Within DFT (r2SCAN), the (110) facet of LaPt (Cmcm, #63) (La-terminated, with Pt beneath) is found to have a work function of 2.18 eV. As substituting for O (As_O) in c-In2O3 was studied in hybrid DFT (HSE06) (remark: further charges may be stable), where its transition level above valence band (+3/+1) equals 1.95 eV and its transition level below conduction band (+3/+1) equals 0.64 eV.